Task: estimate the DFT (r2SCAN) result for self-trapped holes (a peroxide at charge +2) in amorphous Ga-Zn oxide (Ga:Zn = 1:5) (within a few Å of an O site at the valence band maximum, originally coordinated to four Zn atoms at 1.90, 1.98, 1.98 and 2.01 Å) (remark: a learned potential made the glass; not checked against measurements, and a related check on crystals missed; one site in one model; the holes would rather be in the valence band).
Answer: E_CBM - E(0/+2) 1.46 eV and E(0/+2) - E_VBM -0.11 eV

Q: What does DD-PBE0 give for substitutional N on the O site in amorphous Ga-Zn-O (Ga:Zn = 1:1) (O site originally coordinated by two Ga at 1.86 and 1.87 Å and one Zn at 1.93 Å) (remark: a learned potential made the glass; not checked against measurements, and a related check on crystals missed; one site in one model)?
A: The E_CBM - E(−1/+1) is 2.22 eV and the E(−1/+1) - E_VBM is 2.20 eV.

Q: What does HISS give for interstitial oxygen in amorphous InGaZnO4 quenched at 270 K/ps (site hosting a peroxide (O–O) dimer at q = 0, O neighbours In at 2.15, 2.21 Å and Zn at 2.36 Å, partner O neighbours Zn at 1.99, 2.12 Å) (remark: a learned potential made the glass; not checked against measurements, and a related check on crystals missed; a single hole may be bound too weakly; one site in one model; a lower form of another sort isn't counted)?
A: The E_CBM - E(−1/0) is 0.63 eV, the E_CBM - E(−2/−1) is 1.89 eV, the E(−1/0) - E_VBM is 2.79 eV and the E(−2/−1) - E_VBM is 1.53 eV.

Task: estimate the HSE06 (relaxed in HSE06) result for interstitial O in amorphous In-Ga-Zn oxide (In:Ga:Zn = 2:1:2) (at a site where it rests at charge 0 as a peroxide ion, with O bonded to Ga at 1.97 Å, In at 2.24 Å, and O bonded to Zn at 1.98 Å, Zn at 2.00 Å, Zn at 2.43 Å) (remark: a learned potential made the glass; not checked against measurements, and a related check on crystals missed; one site in one model; includes a lasting rearrangement of the glass).
Answer: E_CBM - E(−1/0) 0.41 eV and E(−1/0) - E_VBM 1.85 eV